ZnPd2 (space group I4/mmm, No. 139), (103) surface by DFT (LDA) -> work function Φ 5.22 eV
Be4Cu3Pt (space group I4/mmm, No. 139), (101) surface by DFT (r2SCAN) -> work function Φ 4.68 eV
K6AlAs2 (space group Ibam), (110) surface by DFT (r2SCAN) -> work function Φ 2.38 eV
TiMo2 (space group P-3m1), (10-11) surface by DFT (r2SCAN) -> work function Φ 3.85 eV
Sc2O (space group Pn-3m, No. 224), (111) surface by r2SCAN+rVV10 -> work function Φ 3.08 eV
LiCrN2 (space group I-42d), (101) surface by DFT (r2SCAN) -> work function Φ 3.73 eV
OsB (space group P-6m2), (11-20) surface by DFT (r2SCAN) -> work function Φ 4.84 eV
Hf4C3N (space group R-3m, No. 166), (01-18) surface by DFT (r2SCAN) -> work function Φ 3.24 eV
Re2B (space group P63/mmc), (20-21) surface by DFT (r2SCAN) -> work function Φ 4.95 eV
Ga5Rh (space group I4/mcm, No. 140), (211) surface by DFT (r2SCAN) -> work function Φ 4.33 eV
AlAuMg (space group P4/nmm, No. 129), (111) surface by DFT (r2SCAN) -> work function Φ 4.20 eV
ZrRu2 (space group P63/mmc), (21-30) surface by DFT (r2SCAN) -> work function Φ 4.02 eV